Calculated properties

wurtzite GaN (space group P6₃mc), missing gallium atom complexed with zinc on the gallium site (VGa–ZnGa), charge -1, spin 3/2, about C1 symmetry, nucleus: Ga with 4 N at 1.90 to 1.96 Å, 1.9 Å from the atom with the most spin | PBEsol on HSE06 geometries (remark: the isotropic part lacks core polarization) | isotropic ⁶⁹Ga hyperfine coupling a -31.8 MHz | axial ⁶⁹Ga hyperfine coupling b (A∥ = a + 2b) 0.60 MHz